Computed values

At the r²SCAN level, Pd4ZnCuAl2 [Cmmm] shows a volumetric mass density of 9.155 g/cm3, an average nearest-neighbor distance of 2.634 Å, a lattice constant a of 5.724 Å, a b-axis length of 6.756 Å, a unit cell dimension c of 5.709 Å and an average distance d_avg from Cu to the 12 nearest atoms of 2.708 Å.
At the r²SCAN level, W2CSi [Pmn21] shows a volume of 12.9 Å3/atom.
At the GGA-PBEsol level, Pb6S2SeTe3 [C2/m] shows an elastic Debye temperature θD of 199.3 K.
According to OFR2, RbK2Cu3As2 [R-3m] has a conduction-band effective mass of 0.35 m₀.
According to HSE12s, V3Cr2W7 [Immm] has a volume of 14.2 Å3/atom.
According to PET-OMat-S (machine-learned potential), Ca2Rh3Ni [R-3m] (uniaxial [1-100] strain of +2%) has a volume of 17.5 Å3/atom.
At the HSE03 level, NaGaSe2 [R-3m] shows a computed Eg (direct) of 1.526 eV.
At the LDA level, Au2AgIn2Sn [P-4m2] (remark: doubtful: it includes the strain energy of another functional's geometry) shows a formation enthalpy of -0.15 eV per atom.
At the GGA-PBEsol level, Ca2Nb2O7 [C2/m] shows an elastic Debye temperature θD of 383.4 K.
According to M06, CdGaAlSe3Te [P1] (constrained to the CdInAlSe3Te lattice) has a computed band gap of 2.79 eV.
At the PET-MAD-S 1.6 (machine-learned potential) level, MgScNO [P4/mmm] (uniaxial [001] strain of +2.4%) shows an E(ε) − E(0) of 5.034 meV/atom and an applied uniaxial stress (σ > 0 for tension) of 6.239 GPa.
At the HSE level, RbAuSeO2 [C2/c] shows a computed band gap of 2.29 eV.
According to PET-MAD-S 1.6 (machine-learned potential), BaPt4Cd [F-43m] (-2% biaxial strain in the (001) plane) has a min. optical phonon freq. at Γ (imag. as negative) of 59.08 cm⁻¹.
According to GGA-PBEsol, TiZrGe2As2 [P4mm] has a DOS within ~0.2 eV of EF of 0.368 states/eV per atom, a Voigt–Reuss–Hill shear modulus of 82.65 GPa, an E_Hill of 202.6 GPa, a C11 of 235.0 GPa, a C12 of 72.81 GPa and a C13 of 62.34 GPa.
According to GGA-PBEsol, Ti2AuB2 [Cmmm] has a bulk elastic modulus of 209 GPa.
At the r²SCAN level, GeSi2 [I-4m2] shows a lattice constant a of 3.895 Å, a unit cell dimension c of 16.52 Å, a volumetric mass density of 3.413 g/cm3 and an average nearest-neighbor distance of 2.379 Å.
At the r²SCAN level, GaAlNP [P3m1] shows a volume of 15.2 Å3/atom.
At the GGA-PBEsol level, V2CN [Amm2] shows an elastic Debye temperature θD of 765.8 K.
At the LDA level, SrRh2P2 [I4/mmm] shows a computed band gap of 0.00 eV.
At the HSE level, W5Ru3 [Cmmm] shows a volume of 15.0 Å3/atom.
At the r²SCAN level, Mg4CuAg [P4/mmm] shows a DOS within ~0.2 eV of EF of 0.255 states/eV per atom, an orientationally averaged unscreened plasma frequency of 7.418 eV, an in-plane Drude plasma frequency of 7.482 eV, a free-carrier plasma energy in the c direction of 7.288 eV, a direction-averaged resistivity scaling figure of merit (ρ0λ) of 11.36 10⁻¹⁶ Ω m² and an in-plane ρλ product of 11.00 10⁻¹⁶ Ω m².
At the r²SCAN level, B11 TiAg ([100], [001] shear strain component = +1.2%) (remark: without LO-TO splitting) shows a top zone-centre optical mode of 302 cm⁻¹.
According to HSE06+D3, SiSSe [C2/m] (remark: without LO-TO splitting) has a top zone-centre optical mode of 590 cm⁻¹.
At the HSE12s level, Pd3CuGa2 [P4/mmm] (remark: doubtful: the cell is unstable against strain in DFT) shows a bulk elastic modulus of 150 GPa.
At the LDA level, Mo3S3Se2Te [P3m1] (+1.6% [1-100] uniaxial strain, lateral dimensions fixed) shows an E(ε) − E(0) of 2.921 meV/atom and an applied uniaxial stress (σ > 0 for tension) of 3.029 GPa.
At the WC level, Hf2Mo [Cmcm] (+2% [010] uniaxial strain, lateral dimensions fixed) shows a DOS within ~0.2 eV of EF of 1.167 states/eV per atom.
At the r²SCAN+rVV10 level, NiCu8 [I4/mmm] shows a volume of 11.2 Å3/atom.
At the SevenNet-0 (machine-learned potential) level, Ni8AgAu [P2/m] shows a volume of 12.4 Å3/atom.
According to GGA-PBEsol, FeRhNi [I4mm] has a lattice constant a of 2.591 Å, a unit cell dimension c of 10.55 Å, a volumetric mass density of 10.19 g/cm3 and an average nearest-neighbor distance of 2.498 Å.
At the HISS level, CdMg3S2Te2 [Pm] (+0.75% isotropic strain within the (001) plane) shows a computed Eg (direct) of 2.245 eV.
According to SOGGA, MnCo [Pmma] (at 2 GPa) has a min. optical phonon freq. at Γ (imag. as negative) of 164.3 cm⁻¹.
At the HSE level, Ti3Mo2Zn [P4/mmm] shows a DOS within ~0.2 eV of EF of 0.856 states/eV per atom, a C11 of 224.2 GPa, a C12 of 137.3 GPa, a C13 of 95.95 GPa, a C33 of 211.8 GPa and a C44 of -45.92 GPa.